Computed values

* a-InGaZnO$_{4}$ (cooling rate 270 K/ps), Ga atom (neighbours O at 1.87, 1.92, 1.98, 1.99 and 2.06 Å; nearest metal In at 3.00 Å; 4.92 Å from the defect) at an O vacancy (charge +1; the missing O was bonded to 1 In, 1 Ga and 2 Zn; nearest metals Ga at 1.8 Å, In at 2.1 Å, Zn at 2.3 Å, Zn at 2.5 Å and In at 3.6 Å): HSE06 on r2SCAN geometries (remark: not checked against measurements; a learned potential made the glass; this method's Ga and In couplings were 30 to 70% too small in two measured radicals; the isotropic part lacks core polarization; this form is never the stable one in HSE06) isotropic hyperfine parameter for ⁶⁹Ga 71.3 MHz, gallium-69 principal hyperfine value of least magnitude 68.6 MHz, ⁶⁹Ga hyperfine tensor eigenvalue of second-largest magnitude 68.7 MHz, largest-magnitude principal value of the ⁶⁹Ga hyperfine tensor 76.6 MHz
* gallium zinc oxide (amorphous, 5 Ga per 1 Zn), Ga atom (neighbours O at 1.81, 1.82, 1.84 and 1.92 Å; nearest metal Ga at 2.95 Å; 2.69 Å from the defect) at an O vacancy holding two H (charge +1; as unbonded H and H on metal; the missing O was bonded to 3 Ga; nearest metals Ga at 1.7 Å, Ga at 2.1 Å, Ga at 2.5 Å, Ga at 3.0 Å and Ga at 3.4 Å): HSE06 on r2SCAN geometries (remark: a learned potential made the glass; this method's Ga and In couplings were 30 to 70% too small in two measured radicals; the isotropic part lacks core polarization; this form is never the stable one in HSE06) isotropic hyperfine parameter for ⁶⁹Ga -32.6 MHz, gallium-69 principal hyperfine value of least magnitude -31.8 MHz, ⁶⁹Ga hyperfine tensor eigenvalue of second-largest magnitude -32.7 MHz, largest-magnitude principal value of the ⁶⁹Ga hyperfine tensor -33.2 MHz